Simulation summary

Calculations on the reaction Ir(chd)* → Ir* + chd* on Ir(111) (chd: 1,3-cyclohexadiene) with rev-vdW-DF2 (remark: DFT didn't follow the whole path) yield a breaking Ir-C bond distance at the TS of 2.14 Å, a TS imaginary mode frequency with a frozen slab (absolute value) of 128 cm⁻¹, a net adsorbate charge at the transition state from Bader analysis of -0.15 e and a ZPE(TS) − ZPE(reactant state) of -0.15 eV.